Computed values

crystal; space group; case; method; remark; result
L12 TiPt3; Pm-3m; Fe substituting for Ti, 1 in 8; optB88-vdW; doubtful; density of states within about 0.4 eV of the Fermi level 0.659 states/eV per atom
Rh3 Ti1; Pm-3m, No. 221; Mg_Rh defect, 1 out of 24; r²SCAN; -; "lattice constant a 3.830 Å; mean distance from the doped site to its 12 nearest neighbours 2.753 Å; change in volume per atom 0.769 %"